{"compound": "Li4SO", "space_group": "P4/mmm", "method": "PET-MAD-S 1.6 (machine-learned potential)", "remark": "doubtful: the cell and its end members may not have kept one structure", "formation energy referenced to the Fm-3m phases of Li2O and Li2S [meV atom⁻¹]": 134.8}